GGA-PBEsol run on Mg2OsH6 (space group Fm-3m), (111) slab, 7.6 Å thin film finished: computed band gap = 3.15 eV